Computed values

[DFT (r2SCAN)] Cr5B2P (No. 140): density = 6.45 g/cm³, energy above competing phases = 11 meV/atom, cohesive energy = 4.50 eV/atom, states at Fermi level = 0.65 per eV per atom